HSE predicts that orthorhombic CuAuS [Cmcm] (remark: without LO-TO splitting) has a highest Γ-point phonon frequency of 363 cm-1.